Computed values

* rhombohedral Al3Co2Ni2 in R-3m, (0001) in-plane biaxial strain of +2.4%, no out-of-plane cell relaxation: GGA-PBEsol (remark: doubtful) magnetic moment 0.41 μ_B/atom
* hexagonal Cr2SbTe2 in P63/mmc: LDA magnetic moment 1.09 μ_B/atom
* tetragonal Co2Fe3Mn in P4/mmm, under biaxial strain of -3% in the (001) plane: LAK magnetic moment 2.48 μ_B/atom
* rhombohedral Co3RuSi4 in R3, ε_[1-100] = +1%, uniaxial: GGA-PBEsol magnetic moment 0.10 μ_B/atom
* rhombohedral Se2TeV2 in R3m: rev-vdW-DF2 magnetic moment 0.77 μ_B/atom
* CCTO (CCTO), under biaxial strain of -0.75% in the (111) plane: GGA-PBEsol magnetic moment 0.15 μ_B/atom
* ilmenite-type MnNiO3 in R-3, under biaxial strain of -2.4% in the (11-20) plane: r²SCAN magnetic moment 0.20 μ_B/atom [measured: unstrained MnNiO3 (R-3): saturation moment per atom = 0.088 μB (298 K, room temperature, not ground state)]
* orthorhombic AgCo3 in Pmmm, under biaxial strain of +1.5% in the (001) plane: GGA-PBE magnetic moment 1.26 μ_B/atom